Simulation summary

According to r²SCAN, InBe₃ (space group P-6m2) has a heat of formation of 0.70 eV/atom.
At the PBE+D3(BJ) level, VWS₂Se₂ (space group P3m1) (+2% (0001) biaxial strain) shows a V/N of 18.8 Å³/atom.
At the MACE-MPA-0+D3(BJ) (machine-learned potential) level, 24R-SiC (space group R3m) shows a heat of formation of -0.32 eV/atom. In experiments on SiC (phase not stated), the formation enthalpy is -15 kcal/mol, or -0.325 eV/atom (298 K).
At the PW91 level, SnZrSr₂O₆ (space group P4/mmm) shows a heat of formation of -2.83 eV/atom.